Simulation summary

Task: estimate the r2SCAN+rVV10 result for a surface Al atom (bonded to 5 O, and to P of the adsorbate; 2.0 Å below the adsorbate-free surface's top heavy atom) beside intact adsorbed PH3 on Al2O3 (amorphous, 7.2 surface OH per nm²) (adsorbate coverage of 0.90 per nm²) (remark: one small patch, and a learned potential made the glass; the surface is metastable, as it has a lower form).
Answer: Al-O bond length (min) 1.82 Å, largest bond length d(Al–O) 2.00 Å and bond length between surface Al and adsorbate P 2.64 Å